- triclinic Zn2Sn2As2PSb (space group P1): GGA-PBEsol energy of mixing from Zn2Sn2As3Sb and Zn2Sn2P3Sb in the C2 structure -3.891 meV/atom